Calculated properties

BaScZn2Ge2 in P-3m1 by MACE-MPA-0 (machine-learned potential) => bulk modulus 52 GPa
orthorhombic MgZn4SeTe4 in Imm2 by DFT (r2SCAN) => lowest optical phonon at the zone centre (negative if imaginary) 38.91 cm⁻¹, mean lattice thermal conductivity at 300 K 8.812 W/(m K), mean lattice thermal conductivity at 300 K with a single isotope of each element 9.106 W/(m K)
tetragonal SrCu2SiS4 in I-42m by SOGGA => electron effective mass 0.25 electron masses
monoclinic AgAl2O3Br in Cm by hybrid DFT (HSE06) => volume 15.4 Å³ per atom